DFT results

formula & system & method & remark & highest filled level relative to the vacuum (on the atom's side) [eV] & lowest empty level relative to the vacuum (on the atom's side) [eV] \\
\hline
single molybdenum adatom on suspended monolayer HfSe2 (1T polytype) without defects & adatom at its adsorption site, supercell with 48 sheet atoms & r2SCAN+rVV10 & - & -5.52 & -4.53 \\
lone antimony atom on a free-standing one-layer GaS membrane with one missing S atom in the top face & as adsorbed, incident from above, supercell with 63 atoms in the sheet & r2SCAN+rVV10 & - & -6.18 & -5.62 \\
one Al adatom on free-standing monolayer h-BN carrying a single Stone-Wales defect & as adsorbed, incident from above, supercell with 72 atoms in the sheet & HSE06+rVV10 on r2SCAN+rVV10 geometries & the atom heals the defect & -5.26 & -2.74 \\
Y on free-standing 1L h-BN with a single-ring hexavacancy & adatom at its adsorption site, supercell with 66 sheet atoms & r2SCAN+rVV10 & - & -5.33 & -3.23 \\